Calculated properties

AuAl (P-6m2) / HSE06 / DOS within ~0.4 eV of E_F: 0.241 states/eV per atom
Y3LuSi4 (Cm) / r2SCAN / crystal density: 5.408 g/cm³ / average nearest-neighbor distance ⟨d_NN⟩: 2.708 Å / length of lattice vector a: 8.502 Å / unit cell dimension b: 7.636 Å / length of lattice vector c: 5.656 Å / β (conventional cell): 112.1 °
BaGa2Si2 (No. 63) / PBEsol / E_form: -0.37 eV/atom
Hg2SSe (I-42d), (110) surface, 8.5 Å film / TASK / electron affinity χ: 4.30 eV